Computed values

compound, case, functional, remark, result
the reaction Ti(NH)Cl4* → TiCl4* + NH* on N/Ti-terminated TiN(100), -, rev-vdW-DF2, "this method missed its lab check; the barrier may be too low, as DFT didn't follow the whole path", "intrinsic activation energy of the surface step, from the adsorbed reactant 1.99 eV"
fragmentation of adsorbed SiH₄ into adsorbed SiH₃ and one hydrogen adatom on the Si-terminated (111) face of C54 TiSi₂ precovered with chlorine at an areal density of 10.3 atoms/nm², 1.36 nm² cell, r²SCAN+rVV10//rev-vdW-DF2, "the same calculation in rev-vdW-DF2 missed its lab check on clean surfaces' barriers; the surface itself rearranges; the layer rearranges into a lower form than its reference; the layer has a lower arrangement that the search missed; counts from the reactant's rearranged layer; the top may be too high, as its layer is in a higher form than the reactant's; may include a further rebuilding of the surface", "intrinsic activation energy of the surface step, from the adsorbed reactant 0.94 eV"
elementary step cyclo[CH(SiCl)CHCHCHCH]_ads → Cp_ads + SiCl_ads at the cobalt/silicon-terminated CoSi₂(110) surface, -, optB88-vdW//rev-vdW-DF2, the same calculation in rev-vdW-DF2 missed its lab check, "intrinsic activation energy of the surface step, from the adsorbed reactant 0.75 eV"
elementary step NH₂NH* + * → NH₂N* + H* on Ir(111), -, optB88-vdW//rev-vdW-DF2, the same calculation in rev-vdW-DF2 missed its lab check, "intrinsic activation energy of the surface step, from the adsorbed reactant 1.28 eV"
step Al(acac)(CH₃)₂_ads → Al(CH₃)₂_ads + acac_ads on the Al/Co-terminated CoAl(110) slab, acac: acetylacetonate, r²SCAN+rVV10//rev-vdW-DF2, "the same calculation in rev-vdW-DF2 missed its lab check; the program warned about an electronic state; only an estimate, as no saddle converged; the slab's lower magnetic state isn't used", "intrinsic activation energy of the surface step, from the adsorbed reactant 1.02 eV; apparent activation energy relative to the gas-phase reactant -1.40 eV"
the reaction AlCpI* → AlI* + (Cp)* on Al-terminated Al3Ta(110), -, rev-vdW-DF2, this method missed its lab check, "intrinsic activation energy of the surface step, from the adsorbed reactant 0.67 eV"
the reaction Ru(chd)* → Ru* + chd* on Al-terminated RuAl(100) precovered with 9.3 Al per nm², "1.07 nm² cell, chd: 1,3-cyclohexadiene", rev-vdW-DF2, "this method missed its lab check on clean surfaces' barriers; only an estimate, as no saddle converged", "intrinsic activation energy of the surface step, from the adsorbed reactant 2.03 eV; activation barrier for the back reaction starting from separately adsorbed products 1.25 eV"
surface step SiClOH(ads) → SiOH(ads) + Cl(ads) on CsCl-structured RuSi(110) with mixed Ru/Si termination, -, RPBE//rev-vdW-DF2, -, "intrinsic activation energy of the surface step, from the adsorbed reactant 0.68 eV"
reaction Cu(cod)* → Cu(cyclo[CH2CH2CHCHCH2CHCHCH])* + H* on Cu(111), "cod: 1,5-cyclooctadiene", rev-vdW-DF2, "this method missed its lab check; the barrier may be too low, as DFT didn't follow the whole path", "intrinsic activation energy of the surface step, from the adsorbed reactant 1.35 eV"
Zn(C₂H₅)* → Zn* + C₂H₅* on Ru(0001), -, rev-vdW-DF2, this method missed its lab check, "intrinsic activation energy of the surface step, from the adsorbed reactant 0.35 eV"
Al–ligand bond cleavage in adsorbed Al(CH₃CH(CH₂)CH₃)3I yielding surface-bound Al(CH₃CH(CH₂)CH₃)2I and CH₃CH(CH₂)CH₃ fragments on Al-terminated Al₃Ti(110), -, optB88-vdW//rev-vdW-DF2, the same calculation in rev-vdW-DF2 missed its lab check, "intrinsic activation energy of the surface step, from the adsorbed reactant 0.94 eV"
the reaction MoO2(C2H5)I* → MoO2(C2H4)I* + H* on Mo(110), -, rev-vdW-DF2, this method missed its lab check, "intrinsic activation energy of the surface step, from the adsorbed reactant 0.57 eV"
CH₂C(C)CH₂* fragmentation step giving CH₂CC* + CH₂* on a θ-CuAl₂(001) slab terminated by Al, -, optB88-vdW//rev-vdW-DF2, the same calculation in rev-vdW-DF2 missed its lab check; the surface itself rearranges, "intrinsic activation energy of the surface step, from the adsorbed reactant 1.62 eV"
elementary step CH₂N* + * → HCN* + H* on W(110), -, r²SCAN+rVV10//rev-vdW-DF2, the same calculation in rev-vdW-DF2 missed its lab check, "intrinsic activation energy of the surface step, from the adsorbed reactant 0.27 eV"
elementary step CH₃C* + * → CH₂C* + H* on Co(0001), -, optB88-vdW//rev-vdW-DF2, the same calculation in rev-vdW-DF2 missed its lab check, "intrinsic activation energy of the surface step, from the adsorbed reactant 0.76 eV"
*SiBrN(CH₃)₂ → *SiN(CH₃)₂ + *Br on NbSi₂(10-12) (Si-terminated), -, optB88-vdW//rev-vdW-DF2, the same calculation in rev-vdW-DF2 missed its lab check, "intrinsic activation energy of the surface step, from the adsorbed reactant 0.59 eV"
elementary step (CH₃)₂NNH₂* + * → CH₃N(CH₂)NH₂* + H* on Rh(111), -, optB88-vdW//rev-vdW-DF2, the same calculation in rev-vdW-DF2 missed its lab check, "intrinsic activation energy of the surface step, from the adsorbed reactant 0.81 eV; apparent activation energy relative to the gas-phase reactant -0.92 eV"
Al(N(CH₃)₂)F(ad) dissociation to Al(N(CH₃)₂)(ad) + F(ad) over RhAl(110) (Al/Rh termination), -, optB88-vdW//rev-vdW-DF2, the same calculation in rev-vdW-DF2 missed its lab check, "intrinsic activation energy of the surface step, from the adsorbed reactant 1.11 eV"
"surface reaction CH₂CHNH₂_ads → CHCHNH₂_ads + H_ads on NiAl(110), Al/Ni termination", -, RPBE//rev-vdW-DF2, -, "intrinsic activation energy of the surface step, from the adsorbed reactant 0.90 eV; apparent activation energy relative to the gas-phase reactant 0.95 eV"
*MoO₂Cl₂ → *MoO₂Cl + *Cl on Mo₅Si₃(110) (Si-terminated), -, r²SCAN+rVV10//rev-vdW-DF2, "the same calculation in rev-vdW-DF2 missed its lab check; the barrier may be too low, as DFT didn't follow the whole path; it probably has a faster way to split", "intrinsic activation energy of the surface step, from the adsorbed reactant 0.54 eV; apparent activation energy relative to the gas-phase reactant -2.49 eV"
dissociation of CH₃NCH* into CH₂NCH* and H* on N-terminated ε-TaN(10-11), -, optB88-vdW//rev-vdW-DF2, the same calculation in rev-vdW-DF2 missed its lab check, "intrinsic activation energy of the surface step, from the adsorbed reactant 1.29 eV"
CCHC* → CCC* + H* on Si-terminated TiSi(210) (b < c < a), -, optB88-vdW//rev-vdW-DF2, the same calculation in rev-vdW-DF2 missed its lab check, "intrinsic activation energy of the surface step, from the adsorbed reactant 1.61 eV"
Si₂H₆(ads) → SiH₃SiH₂(ads) + H(ads) on tetragonal MoSi₂(110) (Mo/Si termination), -, optB88-vdW//rev-vdW-DF2, the same calculation in rev-vdW-DF2 missed its lab check; an adsorbate has partly split; it probably has a faster way to split, "intrinsic activation energy of the surface step, from the adsorbed reactant 0.78 eV"
formation of cyclo[C(CH₃)(Si)CHCHCHCH]* and Cl* from cyclo[C(CH₃)(SiCl)CHCHCHCH]* on the Si termination of PtSi(011) (lattice constants b < a < c), -, RPBE//rev-vdW-DF2, the surface itself rearranges, "intrinsic activation energy of the surface step, from the adsorbed reactant 0.35 eV"
reaction Mo((CH3)3CN)* → MoN* + CH3C(CH3)CH3* on Mo/N-terminated β-Mo2N(001), -, optB88-vdW//rev-vdW-DF2, "the same calculation in rev-vdW-DF2 missed its lab check; the program warned about an electronic state; the barrier may be too low, as DFT didn't follow the whole path", "intrinsic activation energy of the surface step, from the adsorbed reactant 1.58 eV"
*SiCl₂F₂ → *SiClF₂ + *Cl on NiSi₂(111) (Si-terminated), -, RPBE//rev-vdW-DF2, "the reactant is unbound in this method, so this means little", "intrinsic activation energy of the surface step, from the adsorbed reactant 0.98 eV"
"surface reaction CCCHCHCC_ads → CCCHCCC_ads + H_ads on IrAl(110), Al/Ir termination", -, rev-vdW-DF2, this method missed its lab check; a much lower path may exist, "intrinsic activation energy of the surface step, from the adsorbed reactant 2.06 eV"
H loss from adsorbed CH₃CHCH₂ to give CH₂CHCH₂* and H* on the Co/Si termination of CoSi(100) in the presence of preadsorbed Si (15.4 atoms nm⁻²), 1.17 nm² cell, RPBE//rev-vdW-DF2, "the surface itself rearranges; the barrier may be too high, as the path starts above the reactants' lowest state; the layer rearranges into a higher form than its reference, and a lower one may exist", "intrinsic activation energy of the surface step, from the adsorbed reactant 1.57 eV"